First-principles data

OsSi (osmium monosilicide) (Pm-3m), V_OsV_Si by RPBE (remark: the same calculation in r2SCAN missed its lab check on diffusion in compounds; a lower path may exist) => migration barrier 2.38 eV, activation energy of diffusion, formation plus migration (stoichiometric crystal at 300 °C) 4.41 eV
TiC (titanium monocarbide) (Fm-3m), ruthenium hopping between interstitial positions by optB86b-vdW on r2SCAN geometries (remark: not checked against measurements) => migration barrier (in all three dimensions) 1.24 eV, solution energy at the highest saddle (against bulk Ru) 8.97 eV
monoclinic zirconium oxide, silicon hopping between interstitial positions, path: the lowest for long-range travel within one plane, charge +4 by HSE06 (remark: not checked against measurements) => migration barrier 2.43 eV, migration volume (positive if pressure raises the barrier) -3.8 Å³, slope of the migration barrier with tensile biaxial strain in the (001) plane -79 meV/%, slope of the migration barrier with tensile strain under uniaxial stress along [100] 148 meV/%
Ni monovacancy on the Al termination of CsCl-type NiAl(111), bulk-terminated, minimum-surface-energy termination by r2SCAN (remark: this method missed its lab check on pure metals' adatoms; this ideal face wouldn't be stable in equilibrium) => migration barrier 2.00 eV, activation energy of diffusion, formation plus migration (stoichiometric crystal at 300 °C) 3.08 eV
Al3Zr (zirconium trialuminide) (Pm-3m), Zr–vacancy pair on the Al sublattice by r2SCAN (remark: this method missed its lab check on diffusion in compounds) => migration barrier 1.00 eV, activation energy of diffusion, formation plus migration (stoichiometric crystal at 300 °C) 2.77 eV
α-quartz GeO2 (P3121), Cu migration by the interstitial mechanism, path: the lowest for long-range travel along one line, charge +1 by HSE06 (remark: not checked against measurements) => migration barrier 0.14 eV, migration volume (positive if pressure raises the barrier) 1.1 Å³, slope of the migration barrier with tensile biaxial strain in the (001) plane -8 meV/%, slope of the migration barrier with tensile strain under uniaxial stress along [100] (minimum over orientations) -20 meV/%, slope of the migration barrier with tensile strain under uniaxial stress along [100] (maximum over orientations) 5 meV/%
Cu adatom on (20-1)-oriented C2/m CuAl with a mixed Al/Cu top layer, surface atoms shifted to the lowest-energy configuration found at the cut's own periodicity, cell setting with β = 125° by r2SCAN (remark: this method missed its lab check on pure metals' adatoms; this form of the face wouldn't be stable in equilibrium) => migration barrier (along [0-10]) 0.55 eV, activation energy of diffusion, formation plus migration (along [0-10], stoichiometric crystal at 300 °C) 1.31 eV, migration barrier (across [0-10]) 1.30 eV, activation energy of diffusion, formation plus migration (across [0-10], stoichiometric crystal at 300 °C) 2.06 eV
V2AlC (vanadium aluminum carbide) (P63/mmc), vacancy-mediated migration of silicon, replacing aluminum, with an aluminum-site vacancy as its partner by PBEsol on r2SCAN geometries (remark: not checked against measurements; activation energies built on it missed their lab check) => migration barrier (within the (001) plane) 0.85 eV, top of the highest hop in which the guest moves (above the lowest guest-vacancy pair) 0.69 eV
CoSi2 (cobalt disilicide) (Fm-3m), germanium hopping between interstitial positions by RPBE on r2SCAN geometries (remark: not checked against measurements; a lower, disordered structure isn't counted) => migration barrier (in all three dimensions) 2.65 eV, solution energy at the highest saddle (against bulk Ge) 4.62 eV
TaB2 (tantalum diboride) (P6/mmm), tantalum vacancy diffusion, matrix self-diffusion by PBEsol on r2SCAN geometries (remark: not checked against measurements; activation energies built on it missed their lab check) => migration barrier (within the (001) plane) 6.43 eV, upper bound on the migration barrier (in all three dimensions) 8.74 eV
adatom of iridium on the (011)-oriented surface of MnP-type IrSi terminated by silicon atoms, bulk-terminated, minimum-surface-energy termination by r2SCAN (remark: this method missed its lab check on pure metals' adatoms; the perfect crystal would probably distort at 0 K; a lower path may exist; uses lower magnetic states in which it wasn't relaxed; the crystal distorts easily, so it may depend on the cell) => migration barrier (along [100]) 1.78 eV
the Si adatom on Si-terminated MnP-type RhSi(011), ideal cut, lowest-energy termination by RPBE (remark: the same calculation in r2SCAN missed its lab check on pure metals' adatoms) => migration barrier (along [100]) 1.23 eV, activation energy of diffusion, formation plus migration (along [100], stoichiometric crystal at 300 °C) 1.68 eV, migration barrier (across [100]) 0.70 eV, activation energy of diffusion, formation plus migration (across [100], stoichiometric crystal at 300 °C) 1.16 eV
face-centered cubic iridium, diffusion of the Cu(Ir)-V(Ir) complex, path: the lowest for long-range travel by PBEsol => migration barrier 2.41 eV
HfO2 (hafnium dioxide) (Pca21), nickel hopping between interstitial positions, path: the lowest for long-range travel along one line, charge +2 by PBEsol (remark: not checked against measurements) => migration barrier 2.12 eV, migration volume (positive if pressure raises the barrier) 2.2 Å³
cubic scandium(III) oxide (Ia-3), carbon hopping between interstitial positions, path: the lowest for long-range travel, charge +4 by r2SCAN (remark: not checked against measurements) => migration barrier 1.94 eV
diffusion of the Mo self-interstitial along the (112)[1-10] symmetric tilt grain boundary in C11b MoSi2 by RPBE (remark: not checked against measurements; a path might leave an antisite behind) => migration barrier (along [11-1]) 2.59 eV, migration barrier in the easiest direction minus the bulk's 0.94 eV, migration barrier in the easiest direction minus the bulk's, plus the segregation energy -4.72 eV
Zr (zirconium) (P63/mmc), ruthenium hopping between interstitial positions by optB86b-vdW on r2SCAN geometries (remark: not checked against measurements; activation energies built on it missed their lab check) => migration barrier (in all three dimensions) 0.28 eV
La surface vacancy on C15 Al2La(111) (La-terminated), ideal bulk termination by PBEsol (remark: the same calculation in r2SCAN missed its lab check on pure metals' adatoms; another, rearranged cut of this plane is lower; this ideal face wouldn't be stable in equilibrium) => migration barrier 0.90 eV, activation energy of diffusion, formation plus migration (stoichiometric crystal at 300 °C) 1.06 eV
AuAl (P21/m), Au vacancy, cell with β = 92° by RPBE (remark: the same calculation in r2SCAN missed its lab check on diffusion in compounds; a lower path may exist; the path runs obliquely to this direction) => migration barrier (across (100)) 1.08 eV, activation energy of diffusion, formation plus migration (across (100), stoichiometric crystal at 300 °C) 1.73 eV, migration barrier (across (001)) 1.08 eV, activation energy of diffusion, formation plus migration (across (001), stoichiometric crystal at 300 °C) 1.73 eV
4H-SiC (P63mc), Te migration by the vacancy mechanism, path: the lowest for long-range travel within one plane, on Si's site, paired with a vacancy of Si, charge -2 by HSE06 (remark: not checked against measurements) => migration barrier 4.60 eV, migration volume (positive if pressure raises the barrier) 5.6 Å³, slope of the migration barrier with tensile biaxial strain in the (001) plane -218 meV/%, slope of the migration barrier with tensile strain under uniaxial stress along [100] (minimum over orientations) -145 meV/%, slope of the migration barrier with tensile strain under uniaxial stress along [100] (maximum over orientations) -11 meV/%
NbN (P-6m2), Ru migration by the vacancy mechanism, on Nb's site, paired with a vacancy of Nb by r2SCAN (remark: not checked against measurements; activation energies built on it missed their lab check) => migration barrier (within the (001) plane) 3.02 eV, upper bound on the migration barrier (in all three dimensions) 4.04 eV, top of the highest hop in which the guest moves (above the lowest guest-vacancy pair) 2.95 eV
TiN (titanium mononitride) (Fm-3m), lithium hopping between interstitial positions by PBEsol on r2SCAN geometries (remark: not checked against measurements) => migration barrier (in all three dimensions) 1.66 eV, solution energy at the highest saddle (against bulk Li) 5.76 eV
TiB2 (titanium diboride) (P6/mmm), vacancy-mediated migration of silicon, replacing titanium, with a titanium-site vacancy as its partner by optB86b-vdW on r2SCAN geometries (remark: not checked against measurements; an upper bound; activation energies built on it missed their lab check) => migration barrier (within the (001) plane) 4.79 eV, upper bound on the migration barrier (in all three dimensions) 8.91 eV, top of the highest hop in which the guest moves (above the lowest guest-vacancy pair) 0.19 eV
WSi2 (tungsten disilicide) (I4/mmm), vacancy-mediated migration of molybdenum, replacing tungsten, with a tungsten-site vacancy as its partner by r2SCAN (remark: not checked against measurements; a structure wasn't relaxed in its final electronic state; an upper bound; activation energies built on it missed their lab check) => migration barrier (within the (001) plane) 7.20 eV, upper bound on the migration barrier (in all three dimensions) 9.84 eV, top of the highest hop in which the guest moves (above the lowest guest-vacancy pair) 7.04 eV